Calculated properties

crystal & symmetry & system & method & remark & result \\
\hline
Bi$_4$Sb$_3$Se & Pm & - & PBEsol & - & energy of formation -0.04 eV per atom \\
Pb$_8$S$_5$SeTe$_2$ & P2/m & - & optB88-vdW & doubtful: it includes the strain energy of another functional's geometry & energy of formation -0.65 eV per atom \\
K4CdAs2 & R-3m & - & r2SCAN & - & calculated band gap 0.98 eV \\
Y$_4$CoRhPd & P2/m & - & r2SCAN & - & mean distance from the Rh site to its 11 nearest neighbours 3.070 Å \\
NaAlSe$_2$ & I-42d & - & PBEsol & - & energy of formation -1.01 eV per atom \\
Ga$_5$AlN$_4$As$_2$ & Cm & - & HSE06 & - & calculated band gap 0.00 eV \\
TiSn$_2$Pt$_2$Se$_{10}$ & C2/m & 6 GPa & r²SCAN+D3(BJ) & - & lattice constant a 32.05 Å; lattice constant b 3.683 Å; lattice constant c 5.327 Å; density 7.739 g/cm³; mean distance to the nearest neighbour 2.530 Å; shortest distance from Ti to its first shell of neighbours 2.547 Å \\
ZrScB$_4$ & P6/mmm & - & HSE06 & - & calculated band gap 0.00 eV \\